First-principles data

When orthorhombic C5 Ti1 W4 (Amm2) is calculated with vdW-DF2, the electronic density of states near the Fermi level (within about 0.2 eV) is 0.591 states/eV per atom.
When NiPtGe (F-43m) (on the lattice of PdPtGe) is calculated with WC, the electronic density of states near the Fermi level (within about 0.2 eV) is 0.654 states/eV per atom, the Fermi velocity averaged over the Fermi surface is 4.638 10⁵ m/s and the largest single-site spin moment (m_max) is 0.000 μB.
We ran GGA-PBEsol on rhombohedral titanium tin carbide (Ti2SnC) (R3m) and found that its electronic density of states near the Fermi level (within about 0.2 eV) is 0.411 states/eV per atom and its Fermi velocity averaged over the Fermi surface is 4.759 10⁵ m/s.
When orthorhombic Ge2 Si4 W1 Zr2 (C222) is calculated with r2SCAN+SOC, the electronic density of states near the Fermi level (within about 0.2 eV) is 0.236 states/eV per atom.
We ran r2SCAN+SOC on tetragonal Pd3 Zr1 (I4/mmm) and found that its electronic density of states near the Fermi level (within about 0.2 eV) is 0.343 states/eV per atom and its Fermi velocity averaged over the Fermi surface is 5.360 10⁵ m/s.
We ran GGA-PBEsol on rhombohedral C1 Mg1 Ta2 (R3m) and found that its electronic density of states near the Fermi level (within about 0.2 eV) is 0.394 states/eV per atom, its Fermi velocity averaged over the Fermi surface is 2.955 10⁵ m/s, its VRH shear modulus G is 85.62 GPa, its aggregate Young's modulus Y (VRH) is 215.7 GPa, its C11 is 295.0 GPa and its C12 is 133.1 GPa.
We ran LDA on tetragonal Al3 Co1 Ti2 (P4/mmm) (using the Mn2CoAl3 cell parameters) and found that its electronic density of states near the Fermi level (within about 0.2 eV) is 0.740 states/eV per atom.
When cubic Cu6 In2 N1 (Fm-3m) is calculated with LDA (remark: doubtful), the electronic density of states near the Fermi level (within about 0.2 eV) is 0.468 states/eV per atom.